{"compound": "YLu₃Zr₂P₆", "space_group": "Amm2, No. 38", "method": "r²SCAN", "calculated band gap [eV]": 0.00}
{"compound": "BaSrScSbO₆", "space_group": "Cm, No. 8", "method": "GGA-PBEsol", "volume [Å³ per atom]": 13.3}
{"compound": "H₄SnP₂F₂", "space_group": "C2/m, No. 12", "method": "PET-OMAD-S+D3(BJ) (machine-learned potential)", "remark": "without LO-TO splitting", "top optical phonon [cm⁻¹]": 2402}
{"compound": "ordered GaP₀.₄As₀.₆", "space_group": "Imm2, No. 44", "method": "r²SCAN", "lattice constant a [Å]": 3.947, "lattice constant b [Å]": 19.72, "lattice constant c [Å]": 5.576, "density [g/cm³]": 4.861, "mean distance to the nearest neighbour [Å]": 2.391}
{"compound": "MoIr5", "space_group": "Cmmm", "system": "on the lattice of CrIr5", "method": "GGA-PBEsol", "remark": "without LO-TO splitting", "top optical phonon [cm⁻¹]": 251}
{"compound": "Ru2CuAl", "space_group": "Pmmm", "method": "WC", "calculated band gap [eV]": 0.00}
{"compound": "In2TeS", "space_group": "Pmn21", "method": "LDA", "remark": "doubtful: the cell and its end members may not have kept one structure", "energy of mixing from InS and InTe in the Pnnm structure [meV/atom]": 41.27}
{"compound": "Ti₆W₃NiPd₂", "space_group": "Immm, No. 71", "method": "GGA-PBEsol", "bulk modulus [GPa]": 194}